Calculations on the step in which adsorbed IrCl(CO)3 and adsorbed H react to give adsorbed Ir(CO)3 and adsorbed HCl on Al/Ir-terminated IrAl(110) with harmonic transition-state theory on optB88-vdW//rev-vdW-DF2 (remark: the same calculation in rev-vdW-DF2 missed its lab check on barriers; an earlier saddle may be higher) yield a log10(kf/s⁻¹) at 200 °C, per site at unit coverages of 4.2, a log10(kf/s⁻¹) at 300 °C, per site at unit coverages of 5.9, a log10(kf/s⁻¹) at 400 °C, per site at unit coverages of 7.1 and a log10 of the reverse reaction rate per site in s⁻¹ at unit coverages and 300 °C of 10.5.
Calculations on H atom transfer from adsorbed NH2 to the Al-terminated θ-CuAl2(001) surface, leaving NH* with harmonic transition-state theory on optB88-vdW//rev-vdW-DF2 (remark: the same calculation in rev-vdW-DF2 missed its lab check on barriers) yield a 200 °C forward rate constant, log10(k/s⁻¹) of 2.8, a 300 °C forward rate constant, log10(k/s⁻¹) of 4.6, a 400 °C forward rate constant, log10(k/s⁻¹) of 6.0 and a log10 of the reverse reaction rate per site in s⁻¹ at unit coverages and 300 °C of 0.6.
With harmonic transition-state theory on r2SCAN+rVV10//rev-vdW-DF2, we obtain for CCCC* → CCC* + C* on Al-terminated Al3Ti(110) (remark: the same calculation in rev-vdW-DF2 missed its lab check on barriers; the surface itself rearranges) a 200 °C forward rate constant, log10(k/s⁻¹) of 7.7, a 300 °C forward rate constant, log10(k/s⁻¹) of 8.7, a 400 °C forward rate constant, log10(k/s⁻¹) of 9.4 and a log10 of the reverse reaction rate per site in s⁻¹ at unit coverages and 300 °C of 0.6.
With harmonic transition-state theory on RPBE//rev-vdW-DF2, we obtain for *CHCH2CHC → *CCH2CHC + *H over Ir(211) a 200 °C forward rate constant, log10(k/s⁻¹) of 11.2, a 300 °C forward rate constant, log10(k/s⁻¹) of 11.6, a 400 °C forward rate constant, log10(k/s⁻¹) of 11.8 and a log10 of the reverse reaction rate per site in s⁻¹ at unit coverages and 300 °C of 5.4.
Calculations on CCC(a) → C2(a) + C(a) on the rhodium (111) surface with harmonic transition-state theory on RPBE//rev-vdW-DF2 (remark: the barrier may be too low, as DFT didn't follow the whole path) yield a 200 °C forward rate constant, log10(k/s⁻¹) of 0.7, a 300 °C forward rate constant, log10(k/s⁻¹) of 2.8, a 400 °C forward rate constant, log10(k/s⁻¹) of 4.4 and a log10 of the reverse reaction rate per site in s⁻¹ at unit coverages and 300 °C of 1.0.
Calculations on the reaction Ti(CH3)* → Ti* + CH3* on Al-terminated γ-TiAl(110) with harmonic transition-state theory on rev-vdW-DF2 (remark: this method missed its lab check on barriers) yield a 200 °C forward rate constant, log10(k/s⁻¹) of 2.7, a 300 °C forward rate constant, log10(k/s⁻¹) of 4.6, a 400 °C forward rate constant, log10(k/s⁻¹) of 5.9 and a log10 of the reverse reaction rate per site in s⁻¹ at unit coverages and 300 °C of 9.8.
Calculations on the Mo(PF2)(PF3)* fragmentation step giving Mo(PF2)* + PF3* on an Mo(110) slab with harmonic transition-state theory on rev-vdW-DF2 (remark: this method missed its lab check on barriers; no saddle was found on the path) yield a 200 °C forward rate constant, log10(k/s⁻¹) of 8.5, a 300 °C forward rate constant, log10(k/s⁻¹) of 9.4, a 400 °C forward rate constant, log10(k/s⁻¹) of 10.1 and a log10 of the reverse reaction rate per site in s⁻¹ at unit coverages and 300 °C of 12.5.
Calculations on the reaction cyclo[CH2CH2CH2CH2CHCH]* → cyclo[CH2CH2CH2CHCHCH]* + H* on Al-terminated RuAl(100) with harmonic transition-state theory on RPBE//rev-vdW-DF2 yield a 200 °C forward rate constant, log10(k/s⁻¹) of 5.2, a 300 °C forward rate constant, log10(k/s⁻¹) of 6.6, a 400 °C forward rate constant, log10(k/s⁻¹) of 7.6, a log10 of the reverse reaction rate per site in s⁻¹ at unit coverages and 300 °C of 5.0 and a log₁₀ of the surface reaction probability per collision from the gas phase at 300 °C of -11.5.
Calculations on the elementary step Ru(CH2CHCH2)2* + O* → Ru(CH2CHCH2)(CH2CCH2)* + OH* on Ru(0001) with harmonic transition-state theory on optB88-vdW//rev-vdW-DF2 (remark: the same calculation in rev-vdW-DF2 missed its lab check on barriers; the barrier may be far too high, as the path may not begin at the reactant's lowest pose) yield a log10(kf/s⁻¹) at 200 °C, per site at unit coverages of -5.5, a log10(kf/s⁻¹) at 300 °C, per site at unit coverages of -2.1, a log10(kf/s⁻¹) at 400 °C, per site at unit coverages of 0.2 and a log10 of the reverse reaction rate per site in s⁻¹ at unit coverages and 300 °C of 0.6.
Calculations on the reaction SiBrI3* → SiBrI2* + I* on Si-terminated hexagonal MoSi2(10-11) with harmonic transition-state theory on optB88-vdW//rev-vdW-DF2 (remark: the same calculation in rev-vdW-DF2 missed its lab check on barriers) yield a 200 °C forward rate constant, log10(k/s⁻¹) of 7.9, a 300 °C forward rate constant, log10(k/s⁻¹) of 8.8, a 400 °C forward rate constant, log10(k/s⁻¹) of 9.5 and a log₁₀ of the surface reaction probability per collision from the gas phase at 300 °C of -1.7.
Calculations on the reaction Mo((CH3)3CN)(NH3)* → Mo((CH3)3CN)* + NH3* on Mo/N-terminated β-Mo2N(001) with harmonic transition-state theory on r2SCAN+rVV10//rev-vdW-DF2 (remark: the same calculation in rev-vdW-DF2 missed its lab check on barriers) yield a 200 °C forward rate constant, log10(k/s⁻¹) of 5.8, a 300 °C forward rate constant, log10(k/s⁻¹) of 7.1 and a 400 °C forward rate constant, log10(k/s⁻¹) of 8.0.
Calculations on the reaction Ni(EtCp)* + H* → Ni* + EtCpH* on Ni/Si-terminated NiSi(111) (EtCpH: 1-ethylcyclopentadiene) with harmonic transition-state theory on rev-vdW-DF2 (remark: this method missed its lab check on barriers; the saddle is only one stage's, and another may be higher; DFT didn't follow the whole path) yield a log10(kf/s⁻¹) at 200 °C, per site at unit coverages of -8.3, a log10(kf/s⁻¹) at 300 °C, per site at unit coverages of -4.5, a log10(kf/s⁻¹) at 400 °C, per site at unit coverages of -1.7 and a log10 of the reverse reaction rate per site in s⁻¹ at unit coverages and 300 °C of -0.7.
Calculations on the decomposition of the TaBr adsorbate to Ta and Br adatoms on aluminum-terminated Al3Ta(110) with harmonic transition-state theory on r2SCAN+rVV10//rev-vdW-DF2 (remark: the same calculation in rev-vdW-DF2 missed its lab check on barriers) yield a 200 °C forward rate constant, log10(k/s⁻¹) of 0.2, a 300 °C forward rate constant, log10(k/s⁻¹) of 2.4, a 400 °C forward rate constant, log10(k/s⁻¹) of 3.9 and a log10 of the reverse reaction rate per site in s⁻¹ at unit coverages and 300 °C of 10.7.
Calculations on the splitting of surface-bound CH3CHCH into surface-bound CH2CHCH and one hydrogen adatom on the silicon/titanium-terminated (131) face of C54 TiSi2 (a-axis shortest, c-axis longest) with harmonic transition-state theory on r2SCAN+rVV10//rev-vdW-DF2 (remark: the same calculation in rev-vdW-DF2 missed its lab check on barriers) yield a 200 °C forward rate constant, log10(k/s⁻¹) of 10.3, a 300 °C forward rate constant, log10(k/s⁻¹) of 10.8, a 400 °C forward rate constant, log10(k/s⁻¹) of 11.1 and a log10 of the reverse reaction rate per site in s⁻¹ at unit coverages and 300 °C of 10.9.
With harmonic transition-state theory on r2SCAN+rVV10//rev-vdW-DF2, we obtain for cyclo[CH(O)CH2CH2CHCHCH]_ads → cyclo[CCHCH(O)CH2CH2CH]_ads + H_ads at the tungsten (110) surface (remark: the same calculation in rev-vdW-DF2 missed its lab check on barriers) a 200 °C forward rate constant, log10(k/s⁻¹) of 9.8, a 300 °C forward rate constant, log10(k/s⁻¹) of 10.4, a 400 °C forward rate constant, log10(k/s⁻¹) of 10.9 and a log10 of the reverse reaction rate per site in s⁻¹ at unit coverages and 300 °C of 3.3.
Calculations on the Langmuir–Hinshelwood reaction between Al(N(CH3)2)2* and RhCl(CO)2* yielding Al(N(CH3)2)2Cl* and Rh(CO)2* on the Al/Rh-terminated RhAl(110) slab with harmonic transition-state theory on r2SCAN+rVV10//rev-vdW-DF2 (remark: the same calculation in rev-vdW-DF2 missed its lab check on barriers) yield a log10(kf/s⁻¹) at 200 °C, per site at unit coverages of 12.7, a log10(kf/s⁻¹) at 300 °C, per site at unit coverages of 12.8, a log10(kf/s⁻¹) at 400 °C, per site at unit coverages of 12.9 and a log10 of the reverse reaction rate per site in s⁻¹ at unit coverages and 300 °C of 5.2.